First-principles data

| Crystal | Space group | Theory | Remark | Computed band gap [eV] | observed |
|---|---|---|---|---|---|
| CeAl₄C₄ | I4/m | DFT (r2SCAN) | - | 0.6 | - |
| Ca3CdBr8 | R-3m | hybrid DFT (HSE06) | - | 4.3 | - |
| LaCuSn | P63/mmc | hybrid DFT (HSE06) | - | 0.0 | - |
| CaInMoF₆ | P3̄1c | hybrid DFT (HSE06) | - | 4.0 | - |
| CaPbVCl₆ | P3̄1c | hybrid DFT (HSE06) | - | 3.6 | - |
| BaCu2(PO4)2 | P-1 | DFT (r2SCAN) | - | 1.6 | - |
| Mg3Ta2O8 | Cmce | hybrid DFT (HSE06) | - | 6.3 | - |
| NbRu2Cu | P4/mmm | DFT (r2SCAN) | - | 0.0 | - |
| Cs₂TlI₃ | Immm | hybrid DFT (HSE06) | - | 4.1 | - |
| CdZnGe₂As₄ | I4̄ | hybrid DFT (HSE06) | - | 0.7 | - |
| LaCrTiO6 | P-31c | hybrid DFT (HSE06) | - | 2.0 | - |
| Mg₂CoI₆ | P3̄1m | hybrid DFT (HSE06) | - | 2.9 | - |
| C11H10Cl2N4OZn | Fdd2 | r2SCAN+rVV10 | - | 3.6 | - |
| C₄N₅S₃ | P1̄ | r2SCAN+rVV10 | - | 0.6 | - |
| C3H3O3F4 | C2/c | hybrid DFT (HSE06) | - | 6.7 | - |
| Cu₂Au₂Ge | C2/m | DFT (r2SCAN) | - | 0.0 | - |
| Dy₃S₂Cl₅ | Pnma | hybrid DFT (HSE06) | 4f levels left out | 4.3 | - |
| HfNi₄Sn | F4̄3m | hybrid DFT (HSE06) | - | 0.0 | - |
| C₆H₅N₃O | P2₁/c | r2SCAN+rVV10 | - | 3.4 | - |
| RbBaNbSe₄ | P2₁/m | hybrid DFT (HSE06) | - | 2.5 | - |
| LiMgHgF6 | C2/c | hybrid DFT (HSE06) | - | 1.6 | - |
| La₂BiNiO₆ | P2₁/c | hybrid DFT (HSE06) | - | 0.4 | - |
| UOSeI | R3m | hybrid DFT (HSE06) | - | 0.7 | - |
| SrGe₇P₁₂ | R3̄ | DFT (r2SCAN) | - | 1.2 | - |
| Ag₂NiNpO₆ | R3̄ | hybrid DFT (HSE06) | - | 0.0 | - |
| PuRuSb | P6̄2m | DFT (r2SCAN) | - | 0.0 | - |
| KSb₂O₄(PO₄) | C2/c | DFT (r2SCAN) | - | 3.3 | - |
| CsGe₂VBr₈ | P3̄ | hybrid DFT (HSE06) | - | 2.1 | - |
| elpasolite-type (NH₄)₂NaFeF₆ | - | GW (G₀W₀@r2SCAN) | - | 6.6 | - |
| Sm-type elemental terbium | - | DFT (r2SCAN) | 4f levels left out | 0.0 | Tb (phase not stated): band gap 0 eV (metallic, no gap) |
| Ba₂CeCu₂Te₅ | C2/m | hybrid DFT (HSE06) | - | 0.0 | - |
| C10H6N2O2 | P-1 | hybrid DFT (HSE06) | - | 2.6 | - |